Formula  Space group  System  Theory  Remark  Equilibrium activation energy of diffusion by P vacancies, from its most stable site (Mo-rich) [eV]  Equilibrium activation energy of diffusion by P vacancies, from its most stable site (P-rich) [eV]
hexagonal MoP  P6̄m2  solute Rh atoms, rich limits from the elemental reference phases or the onset of spontaneous vacancy formation, neglecting secondary compound phases  DFT-r2SCAN  this method missed its lab check; this route is in doubt  4.42  8.65